Computed values

Fluorine at an interstitial site in β-Ga2O3 (C2/m, monoclinic) was studied in HSE06 (remark: a lower state may be missing; the guest may have taken a host atom's site; the carriers may be the host's own; a charge may not be stable; the host's gap may be too narrow; this method missed its lab check), where its (+2/+3) triple donor level above the valence band equals 0.49 eV and its (+2/+3) triple donor level below the conduction band equals 3.73 eV.
Within LC-ωPBE-D3(BJ)/SMD//B3LYP-D4, the Si-O bond-breaking step for hydridosilsesquioxane (cluster model SiH3-OSiH3) reacting with HF2⁻ in water (associative attack at 1 molar etchant, with 3 more water molecules included explicitly) (remark: this method missed its lab check) is found to have a Δ‡G at 25 °C (greatest increase from the reactants or any preceding local minimum) of 64.2 kJ mol⁻¹ and a log10 k (Eyring, per bond, k in s⁻¹, 25 °C, 1 M etchant) of 1.5.
Within HSE06-D3(BJ)//r2SCAN+rVV10, the reaction Si-H* + Ti(NMe2)4 → Si-Ti(NMe2)3* + HNMe2 (ligand exchange on a hydrogen-ended surface) on H-saturated Si(100)-(2×1) dimer surface, one H per dimer atom (surface supercell of 1.18 nm²) (remark: not checked against measurements) is found to have an adsorption energy before reaction, E(adsorbed) − E(separated) of -0.77 eV, a ΔE_rxn from the separated reactants to the separated products of -0.38 eV, an E_rxn with the gaseous product still adsorbed, relative to the separated reactants of -0.53 eV and a desorption energy of the gas-phase product of 0.15 eV.
Within r2SCAN+rVV10, the reaction 1/2 I2(g) → I(surface) on initially bare Cu(111), after adsorbing 9.1 I per nm² (0.66 nm² cell) (remark: this method missed its lab check; a rebuilt layer, which a real surface needn't reach) is found to have an average reaction energy from zero to this coverage of -1.34 eV and an average reaction energy from 6.1 per nm² to this coverage of 0.13 eV.
Within r2SCAN+rVV10, the band of the twist of NH2 bonded to Hf and Si (mixed with the rock of NH2 bonded to Hf and Si; the lower in wavenumber of 2 such; one mode per cell) at the reacting site after the step N-HfCl3* + NH3 → N-HfCl2(NH2)* + HCl (earlier: HfCl4 binds at N-H and loses Cl as HCl) on β-Si3N4(0001) with 6.0 NH2 and 6.0 NH per nm² (1.5 nm² cell) (remark: not checked against measurements; the product may have lower forms) is found to have an infrared band strength per cell for out-of-plane polarisation of 0.1 km/mol.
Within r2SCAN, L10 TiAl(111) with a flat, clean surface ((1×1) surface cell) (remark: not checked against measurements) is found to have an electron interband reflection coefficient of 0.03.
a Si dangling bond (backed by three Si) near the interface of Si2N2O on Si(001) (1.0 Å into the Si from interface 2, total charge +1, reaction: Si-H → bare Si + H in a nearby bond) was studied in HSE06 (remark: one path at one site in one model; this method missed its lab check), where its energy of the transition state relative to the neutral passivated site alone and a hole at the valence edge of Si equals 2.07 eV.
Within PBE0-D3(BJ)//ωB97X-D3(BJ), the gas-phase dissociative ionization e⁻ + BF2Cl → BFCl⁺ + F + 2 e⁻ (remark: not checked against measurements) is found to have a thermodynamic energy threshold E_thr at 0 K of 15.01 eV.